Computed values

compound & space group & system & theory & remark & result \\
\hline
CoB(100) surface & Pnma & 10.2 Å thick layer & MACE-MPA-0 (machine-learned potential) & - & γ$_{surf}$ 2.61 J m-2 \\
ScTaO$_{4}$ & Cmmm & neutral $\mathrm{Sc_{Ta}}$, -1.6% biaxial strain in the (001) plane ({001} in the parent tetragonal cell), 24-atom supercell & PBE & doubtful: the moment doesn't fit the electron count, so bands are partly filled on this k-mesh & cell spin magnetic moment 0.936 μB; max. atomic spin moment m$_{s}$ 0.222 μB \\
Cd$_{3}$In & R$\bar{3}$m & - & PBEsol & doubtful: it relaxed to a cell whose proportions differ from the given one's by over 8% & elastic-constant Debye temperature T$_{D}$ 148.8 K \\
BaPd$_{2}$PSb & P4mm & - & PBEsol & doubtful & density of states N(E) averaged over approximately E$_{F}$ ± 0.4 eV 0.427 states/eV per atom \\
YGe$_{3}$(001) surface & Cmcm & 3.9 Å thick layer & r2SCAN & - & vacuum work function 4.41 eV \\
CaN$_{2}$ & - & (100)-oriented film, t ≈ 9 Å, outermost Ca atoms replaced with Sr & PBE+D3 & - & vacuum work function 2.18 eV \\
ordered In$_{0.4}$Al$_{0.6}$P$_{0.8}$As$_{0.2}$ & Imm2 & $\mathrm{Si_{P}}$ (next to 2 Al and 2 In), 12.5% Si doping & PBEsol & - & unit cell dimension a 3.959 Å; b lattice parameter 20.18 Å; cell length c 5.746 Å; mean dopant–neighbour distance over the 4 closest atoms 2.506 Å; volume change per atom 1.010 % \\
ZrTe2 & P-3m1 & sheet, 1 layer & PBE+D3(BJ) & - & mean nearest-neighbour distance 2.892 Å; thickness between the outermost atoms 3.659 Å; unit cell dimension a 3.880 Å \\
alpha-cristobalite-like CO2 & P41212 & (100) surface, 8.2 Å film & LDA & - & electron affinity χ 4.28 eV \\
SnSi7 & P-43m & neutral Si-on-Sn antisite, 64-atom cell, Sn-rich & MACE-MPA-0 (machine-learned potential) & - & ΔE$_{f}$ -0.72 eV \\
ordered Hf$_{1.5}$Ti$_{0.5}$CN & P4mm & neutral $\mathrm{C_{N}}$ (next to 5 Hf and 1 Ti), supercell size: 32 atoms, reference: pure elements & PET-OMAD-S (machine-learned potential) & - & ΔE$_{f}$ 1.87 eV \\
InGaAlP3 & P3m1 & (11-20) surface, 7.9 Å film & LDA & - & electron affinity χ 4.40 eV \\
GeSb$_{2}$SeTe$_{3}$ & R3m & neutral $\mathrm{V_{Ge}}$, supercell size: 28 atoms, reference: pure elements & rev-vdW-DF2 & - & ΔE$_{f}$ 1.16 eV \\
Fe2CoNi & P4/mmm & (110) surface, 4.0 Å film & PET-OMat-S (machine-learned potential) & doubtful: the cells may differ in a second way, such as a distortion that only some of them made, so their differences needn't come from the stated change & γ$_{surf}$ 1.97 J m-2 \\
MnFeNi2 & I-4m2 & (100) surface, 3.5 Å film & LDA & not the ground state; doubtful: it includes the strain energy of another functional's geometry & γ$_{surf}$ 3.11 J m-2 \\
Ti2N2ClBr & - & neutral Ti vacancy (site 2 of 2) in a sheet, periodic cell with 24 atoms & PBE & doubtful & vacuum work function 6.72 eV \\
TaNbCP & P$\bar{6}$m2 & - & PBE & without LO-TO splitting & highest optical phonon frequency at Γ 542 1/cm \\
vulcanite CuTe & Pmmn & neutral Cu vacancy, 32-atom cell & LDA & - & density of states N(E) averaged over approximately E$_{F}$ ± 0.4 eV 0.434 states/eV per atom \\
InAl$_{2}$AsSb$_{2}$ & I$\bar{4}$m2 & neutral $\mathrm{In_{i}}$, supercell size: 30 atoms & LDA & - & maximum atomic displacement in the host lattice 0.286 Å \\
ordered Ge$_{2.5}$Si$_{0.5}$N$_{4}$ & F$\bar{4}$3m & $\mathrm{C_{N}}$ (next to 4 Ge), 3.12% C doping & LDA & - & cell spin magnetic moment 1 μB; max. atomic spin moment m$_{s}$ 0.380 μB \\
Au4In7Sb & Amm2 & - & LAK & - & density of states N(E) averaged over approximately E$_{F}$ ± 0.4 eV 0.317 states/eV per atom \\
Co & Fm-3m & (001) surface, 15.8 Å film & PBE & - & density of states N(E) averaged over approximately E$_{F}$ ± 0.2 eV 1.182 states/eV per atom; degree of spin polarisation around E$_{F}$ -75.02 %; max. atomic spin moment m$_{s}$ 1.907 μB \\
rhombohedral GeTe & - & neutral $\mathrm{V_{Te}}$, 32-atom simulation cell, Te-rich chemical potentials & r2SCAN & doubtful: it includes the strain energy of another functional's geometry & ΔE$_{f}$ 2.89 eV \\
Al3InPAs2Sb & Amm2 & neutral Sb-on-P antisite, 32-atom cell & PBEsol & - & density of states N(E) averaged over approximately E$_{F}$ ± 0.4 eV 0.369 states/eV per atom \\